First-principles data

crystal  space group  method  magnetization M [Bohr magnetons per atom]
MgNi2Ge2  P-3m1  DFT-HSE06  0.0
RuIrCu2  P-3m1  DFT-r2SCAN  0.0